Simulation summary

The Er_{Si} defect in beta-silicon nitride (space group P6_3/m, #176) was studied in r²SCAN with HSE06 band edges (remark: a further charge may be stable; this method missed its lab check), where its most positive thermodynamically stable charge state equals 0.00 e and its lowest stable net charge equals -1 e.